{"compound": "the reaction MoOCl4* + SiI3* → MoOCl3* + SiClI3* on Si-terminated Mo3Si(110)", "method": "RPBE//rev-vdW-DF2", "ΔE‡ from the separately adsorbed reactants [eV]": 1.69}
{"compound": "reaction CH₂CNCH* + O* → CH₂CNC* + OH* on the Ir(111) surface", "method": "rev-vdW-DF2", "remark": "this method missed its lab check", "ΔE‡ from the separately adsorbed reactants [eV]": 1.44}
{"compound": "the reaction Me-amd* + H2O* → HMe-amd* + OH* on Ru(10-11)", "system": "HMe-amd: N,N'-dimethylacetamidine, Me-amd: N,N'-dimethylacetamidinate", "method": "rev-vdW-DF2", "remark": "this method missed its lab check", "ΔE‡ from the separately adsorbed reactants [eV]": 0.48}
{"compound": "step Nb(CH₃)₃Cl₂* + Si* → Nb(CH₃)₃Cl* + SiCl* on NbSi₂(10-12) with Si termination", "method": "r2SCAN+rVV10//rev-vdW-DF2", "remark": "the same calculation in rev-vdW-DF2 missed its lab check; the saddle has no imaginary mode on a rigid slab", "ΔE‡ from the separately adsorbed reactants [eV]": 0.46}
{"compound": "the reaction Al(CH3CH(CH2)CH3)2* + TiCpCl3* → Al(CH3CH(CH2)CH3)2Cl* + TiCpCl2* on Al-terminated Al3Ti(110)", "method": "optB88-vdW//rev-vdW-DF2", "remark": "the same calculation in rev-vdW-DF2 missed its lab check; the program warned about an electronic state; a lower minimum lies just before the saddle; the top lies below the separated reactants or products", "ΔE‡ from the separately adsorbed reactants [eV]": -0.10}
{"compound": "conversion of AlCl* + H* to Al* + HCl* over Al₃Ta(110) with Al termination", "method": "RPBE//rev-vdW-DF2", "remark": "probably too high; only an estimate, as no saddle converged", "ΔE‡ from the separately adsorbed reactants [eV]": 1.00}
{"compound": "reaction SiBr* + H* → HBr* + Si* on Si-terminated hexagonal MoSi2(10-11)", "method": "rev-vdW-DF2", "remark": "this method missed its lab check", "ΔE‡ from the separately adsorbed reactants [eV]": 1.77}
{"compound": "the reaction CH3CH(CH3)NCHCNC(CH3)CH3* + O* → CH3CH(CH3)NCHCNC(CH2)CH3* + OH* on Ni(111)", "method": "RPBE//rev-vdW-DF2", "ΔE‡ from the separately adsorbed reactants [eV]": 1.06}
{"compound": "reaction MoF₂* + H* → MoF* + HF* on the Mo(321) surface", "method": "optB88-vdW//rev-vdW-DF2", "remark": "the same calculation in rev-vdW-DF2 missed its lab check; the path may rise further; only an estimate, as no saddle converged", "ΔE‡ from the separately adsorbed reactants [eV]": 2.09}
{"compound": "surface reaction Al(CH₃)₂* + TiBr₄* → Al(CH₃)₂Br* + TiBr₃* on the Al-terminated γ-TiAl(110) surface", "method": "r2SCAN+rVV10//rev-vdW-DF2", "remark": "the same calculation in rev-vdW-DF2 missed its lab check; the energy of spin polarization is rev-vdW-DF2's; a lower minimum lies just before the saddle; the slab's lower magnetic state isn't used", "ΔE‡ from the separately adsorbed reactants [eV]": 0.01}
{"compound": "the reaction NH* + O* → OH* + N* on Ni-terminated δ-Ni2Si(100) (axes b < a < c)", "method": "rev-vdW-DF2", "remark": "this method missed its lab check", "ΔE‡ from the separately adsorbed reactants [eV]": 0.71}
{"compound": "WF₆* + SiCl₃* → WF₅* + SiCl₃F* step on the (112) surface of tetragonal WSi₂ with Si termination", "method": "r2SCAN+rVV10//rev-vdW-DF2", "remark": "the same calculation in rev-vdW-DF2 missed its lab check; a much lower path may exist; further bonds break past the saddle", "ΔE‡ from the separately adsorbed reactants [eV]": 2.11}
{"compound": "reaction CHCHCHCHC* + O* → CCHCHCHC* + OH* on the Rh(111) surface", "method": "r2SCAN+rVV10//rev-vdW-DF2", "remark": "the same calculation in rev-vdW-DF2 missed its lab check; the slab's lower magnetic state isn't used", "ΔE‡ from the separately adsorbed reactants [eV]": 1.44}
{"compound": "the reaction Ti(CH3)* + H* → Ti* + CH4* on Si-terminated C54-TiSi2(111)", "method": "r2SCAN+rVV10//rev-vdW-DF2", "remark": "the same calculation in rev-vdW-DF2 missed its lab check; the saddle is only one stage's, and another may be higher; DFT didn't follow the whole path", "ΔE‡ from the separately adsorbed reactants [eV]": 0.42}
{"compound": "Langmuir–Hinshelwood reaction between TiBr₄* and H* giving TiBr₃* and HBr* on Si-terminated TiSi(210) (axis convention b < c < a)", "method": "RPBE//rev-vdW-DF2", "remark": "the barrier may be too low, as DFT didn't follow the whole path", "ΔE‡ from the separately adsorbed reactants [eV]": 1.34}
{"compound": "the reaction NH2* + NH* → NH3* + N* on N-terminated ε-TaN(10-11)", "method": "rev-vdW-DF2", "remark": "this method missed its lab check", "ΔE‡ from the separately adsorbed reactants [eV]": 1.43}
{"compound": "the reaction Si3H8* + Cl* → SiH3SiH2SiH2* + HCl* on Si-terminated NiSi2(111)", "method": "RPBE//rev-vdW-DF2", "ΔE‡ from the separately adsorbed reactants [eV]": 1.59}
{"compound": "the reaction Ti(NH)Br2* + H* → Ti(NH)Br* + HBr* on N/Ti-terminated TiN(100)", "method": "RPBE//rev-vdW-DF2", "remark": "freeing the products takes more than this barrier; only an estimate, as no saddle converged; a reactant or product has no intact minimum", "ΔE‡ from the separately adsorbed reactants [eV]": 2.27}
{"compound": "formation of Mo(NH)Cl₃* and HCl* from Mo(NH)Cl₄* and H* on the (001) facet of β-Mo₂N terminated by both molybdenum and nitrogen", "method": "RPBE//rev-vdW-DF2", "remark": "close to its periodic image, so may depend on the cell's size; only an estimate, as no saddle converged", "ΔE‡ from the separately adsorbed reactants [eV]": 3.02}
{"compound": "the reaction Zn(C2H5)* + WCl5* → Zn(C2H5)Cl* + WCl4* on W(110)", "method": "r2SCAN+rVV10//rev-vdW-DF2", "remark": "the same calculation in rev-vdW-DF2 missed its lab check; close to its periodic image, so may depend on the cell's size; only an estimate, as no saddle converged; a reactant or product has no intact minimum", "ΔE‡ from the separately adsorbed reactants [eV]": 0.54}
{"compound": "the reaction H2O* + I* → HI* + OH* on Cu(111)", "method": "rev-vdW-DF2", "remark": "this method missed its lab check", "ΔE‡ from the separately adsorbed reactants [eV]": 1.68}
{"compound": "step H₂O* + Cl* → HCl* + OH* on TaSi₂(10-12) with Si termination", "method": "RPBE//rev-vdW-DF2", "ΔE‡ from the separately adsorbed reactants [eV]": 0.44}